Simulation summary

Q: What does MACE-MPA-0 (machine-learned potential) give for the Cu-Ag-Zn compound CuAg4Zn4 (I4/mmm)?
A: The softest optical mode frequency at q = 0 (negative if unstable) is 64.71 cm-1.

Q: What does SevenNet-l3i5+D3(BJ) (machine-learned potential) give for CdHgZn2Te4 (Pm)?
A: The E_form is -0.31 eV/atom.

Q: What does rVV10 give for krypton (P6_3/mmc) (under uniaxial strain of +1% in the [1-100] direction)?
A: The softest optical mode frequency at q = 0 (negative if unstable) is 26.06 cm-1.

Q: What does HSE06 hybrid DFT give for Ga7P2As4Sb (R3m) (remark: doubtful: it includes the strain energy of another functional's geometry)?
A: The E_form is -0.41 eV/atom.

Task: estimate the rigid-ion Morse (force field) result for NiAs-type BaO (P63/mmc) (-3% biaxial strain in the (10-10) plane).
Answer: average volume per atom 20.2 Å³/atom

Task: estimate the r2SCAN meta-GGA result for Mg5ZrTa3 (C2/m) (C2/m order with 50% unlike pairs).
Answer: average volume per atom 20.5 Å³/atom

Q: What does PET-MAD-S 1.6 (machine-learned potential) give for Ti6N6TeS2 (P-31m)?
A: The average volume per atom is 12.9 Å³/atom.

Task: estimate the OFR2 result for BaSrCaFeO6 (F-43m).
Answer: average volume per atom 13.3 Å³/atom

Task: estimate the HSE06 hybrid DFT result for the Rh-Co compound Rh5Co (P-3m1).
Answer: average DOS within approximately ±0.2 eV of the Fermi level 0.729 states/eV per atom, spin polarisation near the Fermi level -13.02 % and maximum local spin moment 2.323 μB

Q: What does r2SCAN meta-GGA give for the Ta-Nb-Mn-Ni compound TaNbMn2Ni4 (P4/mmm) (under uniaxial strain of +0.5% in the [001] direction)?
A: The average DOS within approximately ±0.2 eV of the Fermi level is 0.645 states/eV per atom, the spin polarisation near the Fermi level is -53.03 %, the maximum local spin moment is 3.033 μB, the strain energy per atom is 0.190 meV per atom and the σ_uniaxial (tensile > 0) is 1.054 GPa.

Task: estimate the r2SCAN meta-GGA result for SrCo2Ga5 (Immm).
Answer: average DOS within approximately ±0.2 eV of the Fermi level 0.553 states/eV per atom, modulus of rigidity (Hill average) 42.86 GPa, Hill-averaged Young's modulus 104.9 GPa, isotropic Poisson ratio (VRH) 0.224, polycrystalline longitudinal elastic wave velocity vl 4.265 km s⁻¹ and aggregate shear-wave velocity VS 2.544 km s⁻¹

Task: estimate the BLYP+D3(BJ) result for PNO2F6 (C2/m).
Answer: calculated minimum direct band gap 2.940 eV

Task: estimate the LMBJ result for yttrium scandium gallium nitride (Y2ScGaN4) (Cmmm).
Answer: electron band mass 0.40 m_e

Task: estimate the MACE-MPA-0 (machine-learned potential) result for Mg2CdCo4O7 (R3m).
Answer: second-order elastic constant C44 32.36 GPa, isotropic Poisson ratio (VRH) 0.363, polycrystalline longitudinal elastic wave velocity vl 6.223 km s⁻¹, aggregate shear-wave velocity VS 2.884 km s⁻¹ and Debye characteristic temperature from elastic data 412.9 K

Q: What does rSCAN give for Sr2Zn4GeSi3 (P-4m2) (+2% biaxial strain in the (001) plane, other dimensions held)?
A: The average DOS within approximately ±0.2 eV of the Fermi level is 0.212 states/eV per atom.

Q: What does GGA-PBEsol give for palladium platinum selenide (PdPt3Se8) (R-3) (biaxial ε∥ = +1.6%, (0001) plane)?
A: The average volume per atom is 19.5 Å³/atom.